DFT results

formula & space group & system & functional & remark & result \\
\hline
Zn(C2H5)F adsorbed on Mo(110) & - & - & optB88-vdW//rev-vdW-DF2 & the same calculation in rev-vdW-DF2 missed its lab check; some starts fell apart, so it may be short-lived & chemisorption or physisorption energy (negative if bound) -1.84 eV; E_form using solid Zn and CH₄, HF and H₂ gases as references -0.15 eV \\
Ta₂O₅ in the amorphous state & - & reaction Ta-O + NH3 → Ta-NH2 + H-O of one molecule with one Ta-O bond, at one 2.07 Å bond picked as typical, with the attacked Ta bonded to 6 O, and the leaving O to 3 Ta at angles of 106° and 106° to the bond & r2SCAN+rVV10 & a learned potential made the glass; other bonds change too; the attacked bond doesn't fully break & ΔZPE of reaction (vs. free molecule + bare glass) 0.12 eV \\
amorphous phase of In-Ga-Zn-O with 1:3:2 cation stoichiometry & - & Ga atom (neighbours O at 1.83, 1.88, 1.95 and 2.07 Å; nearest metal Ga at 2.99 Å; 1.67 Å from the defect) at an O vacancy (charge +1; the missing O was bonded to 3 Ga; nearest metals Ga at 1.7 Å, Ga at 1.7 Å, Zn at 3.1 Å, Ga at 3.3 Å and Zn at 3.3 Å) & HSE06 on r2SCAN geometries & a learned potential made the glass; this form is never the stable one in HSE06 & s-projected atomic spin population (PAW sphere) 0.017 electrons; spin-up minus spin-down p occupancy of the atom's PAW sphere 0.030 electrons; spin-up minus spin-down d occupation in the atom's PAW sphere 0.014 electrons \\
β-Si₃N₄(0001) covered with NH₂ (6.0 nm⁻²) and NH (6.0 nm⁻²) & - & band of the scissor of NH2 bonded to Si (2 modes per cell) at the reacting site before the step N-H* + SiMe2(NMe2)2 → N-SiMe2(NMe2)* + HNMe2, 1.5 nm² cell & r2SCAN+rVV10 & not checked against measurements & infrared intensity per cell for polarization perpendicular to the surface 62 km/mol \\
dipolar dissociation (DD) channel e⁻ + ZnHI → I⁻ + [ZnH]⁺ + e⁻ (gas phase) & - & - & CCSD(T)//ωB97X-D3(BJ) & not checked against measurements & reaction threshold energy from thermochemistry at 0 K 8.32 eV \\
the gas-phase dissociative electron attachment e⁻ + B(SiCl3)Cl2 → BCl2 + SiCl3⁻ & - & - & PBE0-D3(BJ)//ωB97X-D3(BJ) & not checked against measurements & reaction threshold energy from thermochemistry at 0 K 0.80 eV \\
the gas-phase dissociative ionization e⁻ + Hf(NH2)(NMe2)2 → Hf(NMe2)2 + NH2⁺ + 2 e⁻ & - & - & ωB97M-V//ωB97X-D3(BJ) & not checked against measurements & reaction threshold energy from thermochemistry at 0 K 15.32 eV \\
reaction Ru(dmpd)2(g) + 14 O2(g) → Ru(s) + 14 CO2(g) + 11 H2(g) & - & dmpd: 2,4-dimethylpentadienyl & CCSD(T) with measured sublimation enthalpies & - & enthalpy of reaction at 298 K -58.76 eV \\
monoclinic hafnium oxide & - & N_O, on the O site with 3 Hf neighbours at a mean 2.08 Å, net spin 1 μB at charge 0 and 0 μB at charge -1, in a metastable form at charge -1 & DD-r2SCAN & one charge is never the lowest (negative U); the host also self-traps holes; such values missed their lab check & FWHM at 0 K of the luminescence from hole capture by a centre of charge -1 0.54 eV \\
trifluoroacetylacetone (enol) adsorbed on α-quartz SiO2(0001) with 9.7 geminal silanols per nm² & - & coverage 0.70 per nm², intact & HSE06-D3//r2SCAN+rVV10 & the same calculation in r2SCAN+rVV10 missed its lab check & E_slab+ads − E_slab − E_ads,free -0.59 eV \\
hydrogen interstitial (H_i) in a-In-Ga-Zn-O with In:Ga:Zn = 4:2:3 & - & mean over sites, Fermi level at the conduction band minimum, against ½H2 & r2SCAN & a learned potential made the glass; not checked against measurements; some of its traps are shallow in r2SCAN, and may ionise in a larger cell & energy required to form the defect in charge state -1 0.94 eV \\
ordered Hf₀.₅Zr₀.₅O₂ & Pc & diffusion of interstitial manganese, an ordered alloy, path: the lowest for long-range travel along one line, charge 0 & r2SCAN & a change of spin could lower the barrier; a rival form or path lies close; not checked against measurements & migration volume ΔV_m = ∂E_m/∂P 4.7 Å³ \\